Calculations on lithium aluminum selenide (space group I-42d, #122) (with the lattice vectors of LiAlS2) with r2SCAN meta-GGA (remark: without LO-TO splitting) yield a highest phonon wavenumber at q = 0 (without LO–TO splitting) of 460 cm^-1.